DFT results

r2SCAN+rVV10 gives trigonal LiSrTmCl6 (space group P-31c, trigonal) a magnitude of e²qQ/h at the Sr site of 3.30 MHz, a Sr NQR frequency ν_NQR (highest line) of 0.549 MHz, a principal component of the electric field gradient at the chlorine site of 3.94 ×10²¹ V/m², an EFG asymmetry parameter η at the Cl site of 0.99, a magnitude of e²qQ/h at the Cl site of 7.78 MHz and a Cl NQR frequency ν_NQR (highest line) of 4.48 MHz.
r2SCAN gives tetragonal MnPd2Ag (space group P4/mmm, tetragonal) a magnitude of e²qQ/h at the Pd site of 74.3 MHz, a Pd NQR frequency ν_NQR (highest line) of 21.2 MHz, a principal component of the electric field gradient at the silver site of -3.18 ×10²¹ V/m² and an EFG asymmetry parameter η at the Ag site of 0.00.
r2SCAN+rVV10 gives LaScTe3 (space group Pnma) a magnitude of e²qQ/h at the Sc site of 6.84 MHz and a Sc NQR frequency ν_NQR (highest line) of 1.44 MHz.
r2SCAN predicts that monoclinic Zr2Ti2C3 (space group C2/m, monoclinic) has a magnitude of e²qQ/h at the Ti site of 36.1 MHz and a Ti NQR frequency ν_NQR (highest line) of 7.59 MHz.
r2SCAN+rVV10 predicts that trigonal KSrInBr6 (space group P-31c, trigonal) has a magnitude of e²qQ/h at the Sr site of 18.2 MHz, a Sr NQR frequency ν_NQR (highest line) of 3.03 MHz, a principal component of the electric field gradient at the indium site of -0.45 ×10²¹ V/m², an EFG asymmetry parameter η at the In site of 0.00, a magnitude of e²qQ/h at the In site of 8.32 MHz and an In NQR frequency ν_NQR (highest line) of 1.39 MHz.
r2SCAN+rVV10 predicts that monoclinic CsRuH2Cl8 (space group C2/m, monoclinic) has a magnitude of e²qQ/h at the Ru site of 15.3 MHz, a Ru NQR frequency ν_NQR (highest line) of 4.46 MHz, a principal component of the electric field gradient at the hydrogen site of 1.98 ×10²¹ V/m², an EFG asymmetry parameter η at the H site of 0.01, a magnitude of e²qQ/h at the H site of 0.137 MHz and a H NQR frequency ν_NQR (highest line) of 0.103 MHz.
r2SCAN+rVV10 gives orthorhombic CsLaCdS3 (space group Cmcm, orthorhombic) a magnitude of e²qQ/h at the La site of 30.5 MHz, a La NQR frequency ν_NQR (highest line) of 6.10 MHz, a principal component of the electric field gradient at the cadmium site of -9.42 ×10²¹ V/m² and an EFG asymmetry parameter η at the Cd site of 0.16.
r2SCAN gives triclinic Tl2MnGaO6 (space group P1, triclinic) a magnitude of e²qQ/h at the Ga site of 21.0 MHz and a Ga NQR frequency ν_NQR (highest line) of 10.5 MHz.
r2SCAN gives Sr2LaPd (space group Cmcm) a magnitude of e²qQ/h at the La site of 17.3 MHz, a La NQR frequency ν_NQR (highest line) of 3.39 MHz, a principal component of the electric field gradient at the palladium site of -15.0 ×10²¹ V/m², an EFG asymmetry parameter η at the Pd site of 0.43, a magnitude of e²qQ/h at the Pd site of 240 MHz and a Pd NQR frequency ν_NQR (highest line) of 69.7 MHz.
r2SCAN predicts that tetragonal Ca2Pt4GeAs3 (space group P-4m2, tetragonal) has a magnitude of e²qQ/h at the Ge site of 36.4 MHz and a Ge NQR frequency ν_NQR (highest line) of 6.07 MHz.
r2SCAN gives tetragonal BaNb2As2 (space group I4/mmm, tetragonal) a magnitude of e²qQ/h at the Nb site of 49.4 MHz, a Nb NQR frequency ν_NQR (highest line) of 8.24 MHz, a principal component of the electric field gradient at the arsenic site of 1.69 ×10²¹ V/m², an EFG asymmetry parameter η at the As site of 0.00, a magnitude of e²qQ/h at the As site of 12.7 MHz and an As NQR frequency ν_NQR (highest line) of 6.35 MHz.
r2SCAN gives monoclinic LaCoIn (space group C2/m, monoclinic) a magnitude of e²qQ/h at the Co site of 58.2 MHz, a Co NQR frequency ν_NQR (highest line) of 11.7 MHz, a principal component of the electric field gradient at the indium site of 9.80 ×10²¹ V/m², an EFG asymmetry parameter η at the In site of 0.65, a magnitude of e²qQ/h at the In site of 183 MHz and an In NQR frequency ν_NQR (highest line) of 29.4 MHz.